DFT results

formula; symmetry; case; theory; remark; result
PtO2F; C2221, No. 20; -; HSE03+SOC; doubtful: it relaxed to a cell whose proportions differ from the given one's by over 8%; density of states within about 0.2 eV of the Fermi level 0.262 states/eV per atom
Mo2Si (molybdenum silicide); P-31m, No. 162; -0.75% biaxial strain in the (0001) plane; PBEsol; -; "density of states within about 0.2 eV of the Fermi level 0.458 states/eV per atom; energy relative to the unstrained cell 0.697 meV/atom; mean in-plane stress, positive in tension -0.794 GPa"
Ru-Al compound Ru7Al3; C2/m, No. 12; -; TM; -; density of states within about 0.2 eV of the Fermi level 0.762 states/eV per atom
YRu; Pm-3m; -; M11-L; -; "density of states within about 0.2 eV of the Fermi level 0.583 states/eV per atom; mean Fermi velocity 7.835 10⁵ m/s"
CeMnNiGe2; I-4m2; -; LDA; doubtful: the average over energy may be far from the value at the Fermi level itself, and can even change the other way; "density of states within about 0.2 eV of the Fermi level 1.894 states/eV per atom; spin polarisation near the Fermi level 19.27 %"
TiMnAu4Zn2; P4/mmm; -; mBEEF; -; "density of states within about 0.2 eV of the Fermi level 0.497 states/eV per atom; spin polarisation near the Fermi level -1.30 %; largest spin moment on one atom 4.228 μB"
Ru-Ni-Al compound Ru2NiAl2; I4mm, No. 107; +2.4% uniaxial strain along [001]; WC; -; density of states within about 0.2 eV of the Fermi level 1.137 states/eV per atom
Ca2Ti2O5 (calcium titanium oxide); P4/mmm, No. 123; on the lattice of Sr2Ti2O5; PBEsol+U; -; density of states within about 0.2 eV of the Fermi level 0.190 states/eV per atom
AgLaPt2Al2; P-3m1; -; LAK; -; density of states within about 0.2 eV of the Fermi level 0.506 states/eV per atom
HgS (mercury sulfide); Pm-3m, No. 221; -; r²SCAN; -; "density of states within about 0.2 eV of the Fermi level 0.967 states/eV per atom; mean Fermi velocity 4.070 10⁵ m/s"
Au-Ag-Ga compound Au2Ag2Ga; P4/mbm, No. 127; -3% uniaxial strain along [110]; r2SCAN+rVV10; -; density of states within about 0.2 eV of the Fermi level 0.301 states/eV per atom
GaIn3P2Sb2; Pm, No. 6; -; vdW-DF; -; density of states within about 0.2 eV of the Fermi level 0.090 states/eV per atom
Ni-Ag-Sn compound Ni3Ag3Sn2; P4mm, No. 99; -3.6% biaxial strain in the (001) plane; LAK; -; density of states within about 0.2 eV of the Fermi level 0.555 states/eV per atom
Zr-Pd-Ga compound ZrPd5Ga; P4/mmm, No. 123; +1% uniaxial strain along [001]; AM05; -; density of states within about 0.2 eV of the Fermi level 0.182 states/eV per atom
HfTi2Se6; C2/m; -; r2SCAN+D3(BJ); -; density of states within about 0.2 eV of the Fermi level 0.126 states/eV per atom
Ru-Ir compound Ru3Ir4; I4/mmm, No. 139; -; LDA; -; density of states within about 0.2 eV of the Fermi level 0.940 states/eV per atom